Simulation summary

Compound; Symmetry; Method; Remark; Energy relative to the composition-weighted average of Ag2AlBS4 and Na2AlBS4 in their I-4 forms [meV per atom]
AlAgNaBS4; C2, no. 5; MACE-MPA-0 (machine-learned potential); doubtful: the cell and its end members may not have kept one structure; 14.61